Simulation summary

| formula | space group | system | theory | γ_surf [J m-2] |
|---|---|---|---|---|
| GaIrY(101) | Pnma, no. 62 | top layer YIr, then Y | r2SCAN | 1.36 |